Simulation summary

| Crystal | Space group | Case | Functional | Remark | Result |
|---|---|---|---|---|---|
| In₃Pt₇ | C2/m, #12 | +0.8% uniaxial deformation along [010] | SevenNet-0 (machine-learned potential) | - | E(ε) − E(0) 0.220 meV atom⁻¹; σ (uniaxial, tension positive) 0.504 GPa |
| SrSn2Se3 | Immm | -2.4% uniaxial strain along [010] | PET-OMAD-S (machine-learned potential) | - | E(ε) − E(0) 6.647 meV atom⁻¹; σ (uniaxial, tension positive) -3.345 GPa |
| BiPbAu | P3m1, #156 | under biaxial strain of +2% in the (0001) plane | PET-OMat-S (machine-learned potential) | - | E(ε) − E(0) 1.345 meV atom⁻¹; half-trace of the in-plane stress tensor (compression negative) 0.165 GPa |
| Ti₃Te₄ | R3̄, #148 | under biaxial strain of -2% in the (0001) plane | HISS+SOC | - | E(ε) − E(0) 3.196 meV atom⁻¹; half-trace of the in-plane stress tensor (compression negative) -0.900 GPa |
| Mo₂Ta₄ZrHfC₆ | Pm, #6 | under biaxial strain of +0.75% in the (010) plane | MACE-MPA-0 (machine-learned potential) | - | E(ε) − E(0) 2.251 meV atom⁻¹; half-trace of the in-plane stress tensor (compression negative) 3.827 GPa |
| orthorhombic silicon diselenide | - | under biaxial strain of -1.5% in the (001) plane | rev-vdW-DF2 | - | E(ε) − E(0) 1.480 meV atom⁻¹; half-trace of the in-plane stress tensor (compression negative) -0.480 GPa |
| Bi₄SSeTe₄ | R3m, #160 | -1% uniaxial deformation along [112̄0] | rev-vdW-DF2 | - | E(ε) − E(0) 0.540 meV atom⁻¹; σ (uniaxial, tension positive) -0.535 GPa |
| MgPb₃Se₄ | R3̄m, #166 | -1.5% uniaxial deformation along [11̄00] | GFN1-xTB (tight binding) | - | E(ε) − E(0) 1.050 meV atom⁻¹; σ (uniaxial, tension positive) -0.921 GPa |
| β-mercury sulfide | - | +2.4% uniaxial deformation along [110] | Stillinger-Weber (force field) | - | E(ε) − E(0) 2.996 meV atom⁻¹; σ (uniaxial, tension positive) 1.597 GPa |
| WO₃ (tungsten trioxide) | P4/nmm, #129 | sheared by +2.25% between the [001] and [100] axes | PBEsol | - | E(ε) − E(0) 1.311 meV atom⁻¹; shear stress τ 1.349 GPa |
| Al₂PtCo₃Ir₂ | Pmmm, #47 | under biaxial strain of +0.5% in the (001) plane | PET-OMat-S (machine-learned potential) | - | E(ε) − E(0) 0.443 meV atom⁻¹; half-trace of the in-plane stress tensor (compression negative) 1.074 GPa |
| BAl₆P₂As₅ | Imm2, #44 | under biaxial strain of +1% in the (001) plane | GFN1-xTB (tight binding) | - | E(ε) − E(0) 1.268 meV atom⁻¹; half-trace of the in-plane stress tensor (compression negative) 0.998 GPa |
| Ti₂YN₃ | I4/mmm, #139 | under biaxial strain of +2% in the (001) plane | PBEsol | - | E(ε) − E(0) 13.06 meV atom⁻¹; half-trace of the in-plane stress tensor (compression negative) 9.254 GPa |
| B2 CdAg | - | under biaxial strain of +2.25% in the (001) plane | SCAN | doubtful | E(ε) − E(0) -0.081 meV atom⁻¹ |
| Ag3P11 | Cm | -4.5% biaxial strain in the (001) plane | PET-OMat-S (machine-learned potential) | - | E(ε) − E(0) 26.73 meV atom⁻¹; half-trace of the in-plane stress tensor (compression negative) -4.804 GPa |
| Mg₃BN₃ (magnesium boron nitride) | P4/mmm, #123 | under biaxial strain of +0.75% in the (100) plane | SOGGA11 | - | E(ε) − E(0) 1.037 meV atom⁻¹; half-trace of the in-plane stress tensor (compression negative) 2.239 GPa |
| Sn₂Cu₂Y | P4/nmm, #129 | under biaxial strain of -2% in the (001) plane | HSE06 | doubtful | E(ε) − E(0) 6.482 meV atom⁻¹ |
| GaInP₂ | P3m1, #156 | under biaxial strain of -3% in the (0001) plane | MACE-MPA-0 (machine-learned potential) | - | E(ε) − E(0) 20.08 meV atom⁻¹; half-trace of the in-plane stress tensor (compression negative) -4.666 GPa |
| FeSc₂Mg | P4/mmm, #123 | under biaxial strain of -2% in the (001) plane | HSE06 | - | E(ε) − E(0) 8.052 meV atom⁻¹; half-trace of the in-plane stress tensor (compression negative) -3.369 GPa |
| Hg₃SnSe₄ | I4̄2m, #121 | +1% uniaxial deformation along [100] | r2SCAN | - | E(ε) − E(0) 0.093 meV atom⁻¹; σ (uniaxial, tension positive) 0.113 GPa |
| tetragonal calcium titanate | - | +1.5% uniaxial deformation along [110] | MACE-MPA-0 (machine-learned potential) | - | E(ε) − E(0) 1.976 meV atom⁻¹; σ (uniaxial, tension positive) 3.619 GPa |
| Sc₄SiGeO₁₀ | I4̄m2, #119 | sheared by +4.5% between the [110] and [001] axes | rigid-ion Morse (force field) | - | E(ε) − E(0) 7.776 meV atom⁻¹; shear stress τ 4.325 GPa |
| Na3TaF8 | C2/c | +1% biaxial strain in the (100) plane | PET-OMat-S+D3(BJ) (machine-learned potential) | - | E(ε) − E(0) 0.544 meV atom⁻¹; half-trace of the in-plane stress tensor (compression negative) 0.694 GPa |
| CuBaTe₂ | P4/nmm, #129 | +1% (001) biaxial strain, out-of-plane dimension fixed | PET-MAD-S 1.6 (machine-learned potential) | - | E(ε) − E(0) 1.804 meV atom⁻¹; half-trace of the in-plane stress tensor (compression negative) 0.918 GPa |